Computed values

PET-MAD-S 1.6 (machine-learned potential) run on PbSe2 in I4/mcm, +1.5% (001) biaxial strain, out-of-plane dimension fixed finished: energy relative to the unstrained cell = 4.211 meV/atom, mean in-plane stress, positive in tension = 1.588 GPa
GGA-PBEsol run on ordered AuNiAs0.5P0.5 in P4mm finished: resistivity times mean free path, ρλ (along c) = 10.78 10⁻¹⁶ Ω m²
r²SCAN run on CaNiZn4 in P-6m2 finished: volume = 16 Å³ per atom
PET-OMat-S (machine-learned potential) run on Ca4Cd4Si3Ge in I4mm finished: shear modulus (Hill average) = 29.26 GPa, Young's modulus (Hill average) = 73.08 GPa, highest zone-centre vibration of the computed cell = 236.6 cm⁻¹, energy of mixing from CaCdGe and CaCdSi in the P4/nmm structure = 1.100 meV/atom, Poisson's ratio (Hill average) = 0.249, longitudinal speed of sound in a polycrystal = 4.429 km/s
GGA-PBEsol run on LiSi2P3 in Imm2 (remark: doubtful: the gap is so narrow that the bands may be crossed or inverted) finished: theoretical band gap = 0.0 eV
r²SCAN run on Cu2CdSiSe2Te2 in C2 finished: volume = 25 Å³ per atom
r2SCAN+rVV10 run on YNi3Cu2 in P6/mmm, +0.75% (0001) biaxial strain finished: volume = 14 Å³ per atom
r2SCAN+D3(BJ) run on Se in C2221 finished: highest zone-centre vibration of the computed cell = 297.0 cm⁻¹
PET-OMAD-S (machine-learned potential) run on ordered SrLaAgSe1.5S1.5 in Cm finished: bulk modulus = 40 GPa
r2SCAN+D3(BJ) run on AlB2-type BaGa2 finished: volume = 28 Å³ per atom
r²SCAN run on Cu2NiAl3 in P4/mmm finished: density = 5.916 g/cm³, mean distance to the nearest neighbour = 2.513 Å, lattice constant a = 2.903 Å, lattice constant c = 8.883 Å, mean distance from the Cu site to its 14 nearest neighbours = 2.717 Å
GGA-PBEsol run on CaZn2SiGe in Cmcm (remark: doubtful: it relaxed to a cell whose proportions differ from the given one's by over 8%) finished: formation energy = -0.3 eV per atom
HSE run on Cu2SnS2Se in Imm2 finished: theoretical band gap = 0.6 eV
TM run on Al2InP3 in P6322 finished: density of states within about 0.4 eV of the Fermi level = 0.292 states/eV per atom
HSE run on ordered Sr0.75Ca0.25Br2 in I4/mmm finished: volume = 33 Å³ per atom
GGA-PBEsol run on GaAl3As3Sb in P3m1 (remark: doubtful: the gap is so narrow that the bands may be crossed or inverted) finished: theoretical smallest direct gap = 0.118 eV
PET-OMat-S (machine-learned potential) run on Cs4Au2BiSb in Amm2 finished: bulk modulus = 11 GPa
LDA run on ZrSn2S3Se3 in P3m1, +0.75% [11-20] uniaxial strain finished: energy relative to the unstrained cell = 0.423 meV/atom, uniaxial stress, positive in tension = 0.823 GPa
HSE run on FePtAl2 in P4/mmm finished: formation energy = -0.6 eV per atom
HSE run on ScTiIr in P-62m finished: theoretical band gap = 0.0 eV
PET-OMat-S (machine-learned potential) run on AgCu2Pt in I-4m2 finished: volume = 14 Å³ per atom
GGA-PBEsol run on KNaTeCl6 in P312 finished: mean electronic relative permittivity = 2.991, long-wavelength refractive index (mean over directions) = 1.729, birefringence (extraordinary less ordinary index) = -0.059
rVV10 run on Ni9InSb2 in P-3m1 finished: density of states within about 0.4 eV of the Fermi level = 0.757 states/eV per atom
BEEF-vdW run on Pt3In in P63/mmc finished: formation energy = -0.3 eV per atom